The (11-20) surface of CInTi2 MAX phase (4.7 Å film) was studied in PBE (remark: doubtful: it includes the strain energy of another functional's geometry), where its specific surface energy equals 2.24 J m-2. Ga substituting for Al (site 1 of 2) in ScInAl2S6 [R3] (1 in 8) was studied in PBEsol, where its substitution energy E_sub equals 1.32 eV.